Computed values

HSE06 hybrid DFT gives neutral interstitial magnesium in IrMgRbCl₆ in P312 (27-atom host supercell) a theoretical maximum gap around the Fermi energy of 2.678 eV and a theoretical ε(lowest unoccupied) − ε(highest occupied) of 2.678 eV. GGA-PBEsol predicts that a neutral cesium vacancy (10-fold site) in CdCs₃Cl₅ in I4/mcm (36-atom host supercell) has a theoretical maximum gap around the Fermi energy of 4.109 eV and a theoretical ε(lowest unoccupied) − ε(highest occupied) of 0.000 eV. GGA-PBEsol gives a boron atom occupying a silicon lattice site (site 1 of 6) in PtSi₃P₂ in P1 (16.7% B-doped) a theoretical maximum gap around the Fermi energy of 0.237 eV and a theoretical ε(lowest unoccupied) − ε(highest occupied) of 0.000 eV. HSE06 hybrid DFT gives an antimony atom occupying a silicon lattice site in zinc metasilicate in Ibam (1 out of 8) a theoretical maximum gap around the Fermi energy of 2.036 eV, a theoretical ε(lowest unoccupied) − ε(highest occupied) of 1.963 eV, a total spin moment per cell of 1 μB and a largest local spin magnetic moment μ_spin of 0.199 μB. HSE06 hybrid DFT gives a hafnium atom occupying a lanthanum lattice site in AgLaSrSe₃ in C2/m (1 out of 6) a theoretical maximum gap around the Fermi energy of 1.517 eV and a theoretical ε(lowest unoccupied) − ε(highest occupied) of 0.000 eV. HSE06 hybrid DFT predicts that TlLi₂SbBr₆ in R3̄ has a theoretical maximum gap around the Fermi energy of 3.136 eV and a theoretical ε(lowest unoccupied) − ε(highest occupied) of 3.136 eV. r2SCAN+rVV10 predicts that an arsenic atom occupying a sulfur lattice site (site 2 of 3) in CuY₃SiS₇ in P6₃ (1 out of 14) has a theoretical maximum gap around the Fermi energy of 1.249 eV and a theoretical ε(lowest unoccupied) − ε(highest occupied) of 0.109 eV. HSE06 hybrid DFT gives a neutral Ge vacancy (site 1 of 2) in MgZnGe3O8 in Cm (26-atom cell) a theoretical maximum gap around the Fermi energy of 2.682 eV, a theoretical ε(lowest unoccupied) − ε(highest occupied) of 1.388 eV, a total spin moment per cell of 4 μB and a largest local spin magnetic moment μ_spin of 0.662 μB.